LAK + Landauer transport gives the Σ93 (825)[11-2] symmetric tilt grain boundary in fcc Rh (remark: the same calculation in r2SCAN missed its lab check) a resistance-area product of 0.394 fΩ m², a 1 − T̄ (T̄ = mean electron transmission probability) of 48.1 % and a Landauer conductance per unit area of 1.219 ×10¹⁵ S/m². r2SCAN + Landauer transport gives the MnP-type NiSi(010) / NaCl-type TaN(111) (7 atomic planes, N-terminated) / MnP-type NiSi(010) junction (listed from the bottom up, matched at 3:10:3 surface cells, strained by up to 2.3%, each crystal's close-packed rows turned from the last one's by 7° then 7°) (remark: this method missed its lab check on sharp joins of pure metals; an idealized interface; a layer is distorted or partly rebuilt) a resistance-area product of 8.05 fΩ m², a 1 − T̄ (T̄ = mean electron transmission probability) of 81.6 % and a Landauer conductance per unit area of 0.1014 ×10¹⁵ S/m². PBEsol + Landauer transport gives the Σ43 (761)[-111] symmetric tilt grain boundary in bcc Ta (remark: the same calculation in r2SCAN missed its lab check; may depend on the cell's size) a resistance-area product of 0.469 fΩ m², a 1 − T̄ (T̄ = mean electron transmission probability) of 45.2 % and a Landauer conductance per unit area of 0.9640 ×10¹⁵ S/m². LAK + Landauer transport gives the asymmetric 33.6° grain boundary (-2 -13 5)/(-3 -3 2) (Σ33) in CsCl-type RuAl (remark: the same calculation in r2SCAN missed its lab check on pure metals' clean boundaries; a form of nearly equal energy has another resistance) a resistance-area product of 1.43 fΩ m², a mean electron reflectance with the (-2 -13 5) grain as the incident side of 65.1 %, a mean electron reflectance with the (-3 -3 2) grain as the incident side of 66.7 % and a Landauer conductance per unit area of 0.4602 ×10¹⁵ S/m². LAK + Landauer transport predicts that the asymmetric 54.0° grain boundary (-2 -11 8)/(-4 -1 2) (Σ63) in fcc Cu (remark: the same calculation in r2SCAN missed its lab check) has a resistance-area product of 0.196 fΩ m², a mean electron reflectance with the (-2 -11 8) grain as the incident side of 18.9 %, a mean electron reflectance with the (-4 -1 2) grain as the incident side of 18.0 % and a Landauer conductance per unit area of 0.9388 ×10¹⁵ S/m². PBEsol + Landauer transport gives the Σ37 (610)[001] symmetric tilt grain boundary in fcc Ir (remark: the same calculation in r2SCAN missed its lab check) a resistance-area product of 0.475 fΩ m², a 1 − T̄ (T̄ = mean electron transmission probability) of 49.3 % and a Landauer conductance per unit area of 1.038 ×10¹⁵ S/m². PBEsol + Landauer transport gives the hcp Ru(0001)/12.3 H atoms per nm²/hcp Ru(0001) junction (listed from the bottom up, close-packed rows parallel) (remark: the same calculation in r2SCAN missed its lab check on sharp joins of pure metals; an idealized interface) a resistance-area product of 0.112 fΩ m², a 1 − T̄ (T̄ = mean electron transmission probability) of 15.9 % and a Landauer conductance per unit area of 1.421 ×10¹⁵ S/m². PBEsol + Landauer transport predicts that the Σ11 (332)[1-10] symmetric tilt grain boundary in bcc Nb (remark: the same calculation in r2SCAN missed its lab check) has a resistance-area product of 0.486 fΩ m², a 1 − T̄ (T̄ = mean electron transmission probability) of 47.9 % and a Landauer conductance per unit area of 0.9847 ×10¹⁵ S/m². PBEsol + Landauer transport predicts that the Σ5 (001) twist grain boundary in bcc W (remark: the same calculation in r2SCAN missed its lab check) has a resistance-area product of 1.88 fΩ m², a 1 − T̄ (T̄ = mean electron transmission probability) of 64.5 % and a Landauer conductance per unit area of 0.3427 ×10¹⁵ S/m². PBEsol + Landauer transport gives the Σ3 (112)[1-10] symmetric tilt grain boundary in CsCl-type IrAl (remark: the same calculation in r2SCAN missed its lab check on pure metals' clean boundaries) a resistance-area product of 2.60 fΩ m², a 1 − T̄ (T̄ = mean electron transmission probability) of 46.0 % and a Landauer conductance per unit area of 0.1771 ×10¹⁵ S/m². PBEsol + Landauer transport gives the Σ11 (113)[1-10] symmetric tilt grain boundary in bcc Mo (remark: the same calculation in r2SCAN missed its lab check) a resistance-area product of 0.815 fΩ m², a 1 − T̄ (T̄ = mean electron transmission probability) of 50.6 % and a Landauer conductance per unit area of 0.6213 ×10¹⁵ S/m². PBEsol + Landauer transport gives the (41-51) twin boundary of MoP with the WC structure (remark: the same calculation in r2SCAN missed its lab check on pure metals' clean boundaries) a resistance-area product of 3.26 fΩ m², a 1 − T̄ (T̄ = mean electron transmission probability) of 67.1 % and a Landauer conductance per unit area of 0.2061 ×10¹⁵ S/m². r2SCAN + Landauer transport predicts that the Σ7 (21-30)[0001] symmetric tilt grain boundary in hcp Hf (remark: this method missed its lab check) has a resistance-area product of 3.13 fΩ m², a 1 − T̄ (T̄ = mean electron transmission probability) of 61.8 % and a Landauer conductance per unit area of 0.1974 ×10¹⁵ S/m². PBEsol + Landauer transport predicts that the Ni-on-Al substitutional defect at a CsCl-type NiAl asymmetric grain boundary (Σ27, 35.4°, (1 -4 1)/(-11 -4 5)) (lowest arrangement found, 1.92 antisite atoms per nm²) (remark: the same calculation in r2SCAN missed its lab check on pure metals' clean boundaries) has a resistance-area product of 0.760 fΩ m², a mean electron reflectance with the (1 -4 1) grain as the incident side of 43.0 %, a mean electron reflectance with the (-11 -4 5) grain as the incident side of 44.4 % and a Landauer conductance per unit area of 0.5743 ×10¹⁵ S/m². LAK + Landauer transport predicts that the (011) twin boundary in MnP-type NiSi (remark: the same calculation in r2SCAN missed its lab check on pure metals' clean boundaries) has a resistance-area product of 1.88 fΩ m², a 1 − T̄ (T̄ = mean electron transmission probability) of 51.3 % and a Landauer conductance per unit area of 0.2724 ×10¹⁵ S/m². LAK + Landauer transport predicts that the Σ11 (332)[1-10] symmetric tilt grain boundary in rock-salt TaC (remark: the same calculation in r2SCAN missed its lab check on pure metals' clean boundaries; a lower structure may exist) has a resistance-area product of 1.96 fΩ m², a 1 − T̄ (T̄ = mean electron transmission probability) of 69.0 % and a Landauer conductance per unit area of 0.3526 ×10¹⁵ S/m².